DFT results

MgZn₃Ge₄As₈ [No. 1], constrained to the MgZn₃Si₄As₈ lattice | vdW-DF3-opt2 | calculated energy band gap: 0.31 eV
Ga₄AsSb₃ [No. 38] | HSE06 | calculated energy band gap: 0.21 eV [experiment: GaAs0.25Sb0.75 (alloy, F-43m): band gap = 0.68 eV (polycrystal, 300 K, optical)]
SnGeSi₆ [No. 25] | PBE0 | calculated energy band gap: 1.47 eV
MgHg₂ZnTe₄ (magnesium mercury zinc telluride) [No. 25], constrained to the CdHg₂ZnTe₄ lattice | r²SCAN+rVV10+SOC | calculated energy band gap: 0.52 eV